Computed values

GGA-PBEsol predicts that UNiPt₄ (space group F-43m) (remark: doubtful: the cell and its end members may not have kept one structure) has a ΔH_mix relative to UPt₅ (F-43m) and UNi₅ (F-43m) of 84.63 meV/atom.